a-InGaZnO4 (low density, 5.53 g/cc), O atom (bonded to 1 In, 1 Ga and 1 Zn; to 2 In, 1 Ga and 1 Zn without the defect; 2.86 Å from the defect) at interstitial H (charge -1; as a hydroxyl; nearest metals Ga at 2.4 Å, Zn at 2.5 Å, In at 3.1 Å, Ga at 3.4 Å and Zn at 3.6 Å); r²SCAN (remark: such values missed their lab check; a learned potential made the glass; metals trap two of the electrons, and in HSE06 such forms are almost never as stable as charge +1; includes a lasting rearrangement of the glass); ¹⁷O NMR quadrupolar coupling parameter C_Q 4.70 MHz; asymmetry parameter of the nuclear quadrupole interaction 0.19